[DFT (PBEsol)] (101) BiCe2O2 surface (I4/mmm), 3.8 Å slab: mean nearest-neighbor separation = 2.383 Å, slab thickness between the outermost nuclei = 1.997 Å, separation of the closest pair of atoms = 2.198 Å
[MACE-MPA-0 (machine-learned potential)] TaNbN2 (Imm2), neutral N interstitial, 32-atom cell, from the pure elements: E_form = 3.3 eV
[DFT (PBE)] (010) orthorhombic TaLaO4 surface, 7.5 Å slab: electron affinity χ = 3.0 eV
[DFT (PBEsol)] L12 Al3Hf (Pm-3m) (remark: doubtful): mean Fermi velocity ⟨vF⟩ = 7.719 10⁵ m/s
[WC] (110) BNbO4 surface (I41/amd), 8.7 Å slab: calculated direct band gap = 2.610 eV
[revPBE] fluorite-type SrCl2, substitutional S on the Cl site, sublattice concentration 1/16: total magnetization of the cell = 1 Bohr magnetons, maximum spin magnetic moment on a single atom = 0.775 Bohr magnetons
[r2SCAN meta-GGA] K2PdCl4 (P4/mmm), neutral K vacancy, 28-atom cell, from the pure elements: E_form = 5.0 eV
[DFT-LDA] Sn (Fm-3m): average DOS within approximately ±0.2 eV of the Fermi level = 0.525 states/eV per atom, mean Fermi velocity ⟨vF⟩ = 15.01 10⁵ m/s